1. single F adatom on a MoSe2 monolayer: HSE06//r2SCAN+rVV10 (remark: the same calculation in r2SCAN+rVV10 missed its lab check on barriers) hopping barrier along the easiest diffusion direction 0.542 eV